{"formula": "Sr2Ag3Ga", "sg": "#69", "xc": "DFT (r2SCAN)", "orbital-resolved DOS at EF for Sr 4d (eV⁻¹ per Sr atom)": 0.69, "orbital-resolved DOS at EF for Ag 4d (eV⁻¹ per Ag atom)": 0.060, "orbital-resolved DOS at EF for Ga 4s (eV⁻¹ per Ga atom)": 0.055, "orbital-resolved DOS at EF for Ga 4p (eV⁻¹ per Ga atom)": 1.78}
{"formula": "Zr8NiCu3", "sg": "#123", "xc": "DFT (r2SCAN)", "orbital-resolved DOS at EF for Zr 4d (eV⁻¹ per Zr atom)": 0.51, "orbital-resolved DOS at EF for Ni 3d (eV⁻¹ per Ni atom)": 0.59, "orbital-resolved DOS at EF for Cu 3d (eV⁻¹ per Cu atom)": 0.078}
{"formula": "Ti3GaC", "sg": "Pmmn", "xc": "DFT (r2SCAN)", "orbital-resolved DOS at EF for Ti 3d (eV⁻¹ per Ti atom)": 0.68, "orbital-resolved DOS at EF for Ga 4s (eV⁻¹ per Ga atom)": 0.013, "orbital-resolved DOS at EF for Ga 4p (eV⁻¹ per Ga atom)": 0.16, "orbital-resolved DOS at EF for C 2p (eV⁻¹ per C atom)": 0.070}
{"formula": "Ba4Zn3Si5", "sg": "#187", "xc": "DFT (r2SCAN)", "orbital-resolved DOS at EF for Ba 5d (eV⁻¹ per Ba atom)": 0.47, "orbital-resolved DOS at EF for Zn 3d (eV⁻¹ per Zn atom)": 0.012, "orbital-resolved DOS at EF for Si 3p (eV⁻¹ per Si atom)": 0.38}
{"formula": "TbNi4Si", "sg": "Cmmm", "xc": "DFT (r2SCAN)", "orbital-resolved DOS at EF for Tb 5d (eV⁻¹ per Tb atom)": 0.45, "orbital-resolved DOS at EF for Ni 3d (eV⁻¹ per Ni atom)": 0.54, "orbital-resolved DOS at EF for Si 3p (eV⁻¹ per Si atom)": 0.36}
{"formula": "NiCu4Al5", "sg": "#12", "xc": "DFT (r2SCAN)", "orbital-resolved DOS at EF for Ni 3d (eV⁻¹ per Ni atom)": 0.32, "orbital-resolved DOS at EF for Cu 3d (eV⁻¹ per Cu atom)": 0.073, "orbital-resolved DOS at EF for Al 3p (eV⁻¹ per Al atom)": 0.24}
{"formula": "Fe2RhIr9", "sg": "#123", "xc": "DFT (r2SCAN)", "orbital-resolved DOS at EF for Fe 3d (eV⁻¹ per Fe atom)": 0.52, "orbital-resolved DOS at EF for Rh 4d (eV⁻¹ per Rh atom)": 1.00, "orbital-resolved DOS at EF for Ir 5d (eV⁻¹ per Ir atom)": 0.85}
{"formula": "MgInAs", "sg": "#166", "xc": "r²SCAN+rVV10", "orbital-resolved DOS at EF for In 5s (eV⁻¹ per In atom)": 0.099, "orbital-resolved DOS at EF for In 5p (eV⁻¹ per In atom)": 0.21, "orbital-resolved DOS at EF for As 4s (eV⁻¹ per As atom)": 0.011, "orbital-resolved DOS at EF for As 4p (eV⁻¹ per As atom)": 0.14}
{"formula": "Ni3P", "sg": "#82", "xc": "DFT (r2SCAN)", "orbital-resolved DOS at EF for Ni 3d (eV⁻¹ per Ni atom)": 0.56, "orbital-resolved DOS at EF for P 3p (eV⁻¹ per P atom)": 0.27}
{"formula": "SrMg2Ag3", "sg": "#191", "xc": "DFT (r2SCAN)", "orbital-resolved DOS at EF for Sr 4d (eV⁻¹ per Sr atom)": 0.71, "orbital-resolved DOS at EF for Ag 4d (eV⁻¹ per Ag atom)": 0.033}
{"formula": "ZrCoAs", "sg": "#62", "xc": "DFT (r2SCAN)", "orbital-resolved DOS at EF for Zr 4d (eV⁻¹ per Zr atom)": 0.19, "orbital-resolved DOS at EF for Co 3d (eV⁻¹ per Co atom)": 0.33, "orbital-resolved DOS at EF for As 4s (eV⁻¹ per As atom)": 0.002, "orbital-resolved DOS at EF for As 4p (eV⁻¹ per As atom)": 0.033}
{"formula": "Sr2AuZn3Ge4", "sg": "#115", "xc": "DFT (r2SCAN)", "orbital-resolved DOS at EF for Sr 4d (eV⁻¹ per Sr atom)": 0.26, "orbital-resolved DOS at EF for Au 5d (eV⁻¹ per Au atom)": 0.14, "orbital-resolved DOS at EF for Zn 3d (eV⁻¹ per Zn atom)": 0.015, "orbital-resolved DOS at EF for Ge 4s (eV⁻¹ per Ge atom)": 0.029, "orbital-resolved DOS at EF for Ge 4p (eV⁻¹ per Ge atom)": 0.44}